DFT results

Calculations on Mn diffusion along the Σ9 (221)[11̄0] STGB in fcc Cu with DFT (PBEsol) (remark: the same calculation in r2SCAN missed its lab check) yield an E(substitutional Mn) − E(most stable Mn state there) of 0.00 eV, a relative energy of the substitutional Mn–vacancy pair on Cu sites, referenced to the most stable Mn state there of 0.37 eV and a relative energy of the Mn interstitial or interstitialcy, referenced to the most stable Mn state there of 0.92 eV.